Calculated properties

With DFT-LDA, we obtain for F substituting for O (site 4 of 8) in Ca3LaTi4O12 [Pm] (1 in 24) (remark: doubtful: it includes the strain energy of another functional's geometry) an energy of substitution of 0.45 eV. With PET-MAD-S 1.6 (machine-learned potential), we obtain for Ba substituting for Ca in CaYPd4In2 [P-6m2] (1 in 4) an energy of substitution of 0.64 eV. Calculations on a tin substitutional on arsenic in cubic Si3As4 [P-43m] (1 in every 16 substituted) with DFT (PBEsol) yield an energy of substitution of 0.87 eV. With DFT-LDA, we obtain for a boron substitutional on carbon (4-fold site) in orthorhombic GeSi3C3Sn [Amm2] (1 in every 12 substituted) (remark: doubtful: it includes the strain energy of another functional's geometry) an energy of substitution of -0.34 eV. Calculations on a chlorine substitutional on oxygen in cubic Ti3Cu3O [Fd-3m] (1 in every 4 substituted) with r2SCAN meta-GGA (remark: doubtful: two programs disagree under PBEsol) yield an energy of substitution of 5.10 eV. With MACE-MPA-0 (machine-learned potential), we obtain for a cadmium substitutional on aluminum (site 2 of 2) in rhombohedral Sc2GaAl2N5 [R3m] (1 in every 8 substituted) an energy of substitution of 4.90 eV. Calculations on In substituting for Hg in Cu2HgGeS2Se2 [Fmm2] (1 in 4) with PET-OMat-S (machine-learned potential) yield an energy of substitution of -0.41 eV. Calculations on a lead substitutional on gallium (site 1 of 4) in monoclinic Ga6P5Sb [Cm] (1 in every 18 substituted) with r2SCAN meta-GGA yield an energy of substitution of 1.74 eV.